DFT results

Formula & Symmetry & System & Functional & Remark & Result \\
\hline
Ti5CN4 & I4/mmm & - & PET-OMAD-S (machine-learned potential) & - & cell volume per atom 9 Å^3/atom \\
ordered CdS$_{0.5}$Se$_{0.5}$ & P$\bar{4}$m2 & Br dopant on a Se site, 1 in 8 & r2SCAN & - & substitution energy 0.7 eV \\
NiAsO$_{2}$ & P1 & neutral vacant Ni site (next to 3 As and 2 O), 32-atom cell & r²SCAN+rVV10 & not the ground state & M$_{tot}$ per cell 8 Bohr magnetons; maximum site-projected spin moment 1.610 Bohr magnetons \\
MnCr$_{2}$O$_{8}$ & - & neutral Mn on the Cr site in a sheet, 33-atom cell & r2SCAN & doubtful: the run may have ended in a false, metastable or unconverged electronic or spin state & E$_{vac}$ − E$_{F}$ 7.8 eV \\
ZrNbRu$_{2}$ & Fm$\bar{3}$m & (110) facet, 9.0 Å film & r2SCAN & - & average nearest-neighbour interatomic distance 2.663 Å; distance between the top and bottom atomic planes of the slab 7.230 Å; closest atom–atom distance 2.552 Å \\
Cu$_{2}$Ga$_{4}$P$_{2}$Se$_{3}$S & C2 & - & HSE06 & - & Voigt–Reuss–Hill shear modulus 38.45 GPa; E$_{Hill}$ 98.39 GPa; ΔE$_{mix}$ vs. I$\bar{4}$m2 CuGa$_{2}$PSe$_{2}$ and I$\bar{4}$m2 CuGa$_{2}$PS$_{2}$ 0.707 meV atom⁻¹; isotropic Poisson ratio (VRH) 0.279; polycrystalline P-wave velocity 5.085 km/s; v$_{t}$ (polycrystal) 2.814 km/s \\
Pt3Ni2Al3 & P4mm & - & r2SCAN & - & a 3.894 Å; c-axis lattice parameter 7.233 Å; theoretical density 11.87 g/cc; average nearest-neighbour interatomic distance 2.506 Å; mean Ni–neighbor distance (12 nearest neighbors) 2.697 Å \\
C15 TiCo2 & Fd-3m & Mg substituting for Ti, 1 in 8 & r2SCAN & - & a 6.586 Å; average distance from the dopant site to its 16 nearest neighbors 2.778 Å; ΔV/V (per-atom volumes) 0.346 % \\
HfPtAl & P-62c & Au substituting for Pt (9-fold site), 1 in 12 & OFR2 & doubtful: it includes the strain energy of another functional's geometry & substitution energy 1.4 eV \\
SrNiCu2 & R-3m & (10-10) surface, 3.6 Å film & PBEsol & - & surface energy per unit area 1.4 J/m2 \\
TaIr8 & I4/mmm & (100) surface, 8.2 Å film & MS-PBEl & - & calculated E$_{g}$ 0.0 eV \\
InAl4P3Sb2 & Cm & C substituting for P (site 3 of 3), 1 in 9 & N12 & - & substitution energy 2.2 eV \\